Calculated properties

At the HSE06 hybrid DFT level, MgAgZn2Te4 [Ama2] shows a cell volume per atom of 30.8 Å^3/atom.
At the r2SCAN+D3(BJ) level, Ga2SSb2Se5 [Cm] (uniaxially strained by +0.75% along [001]) shows a cell volume per atom of 24.4 Å^3/atom.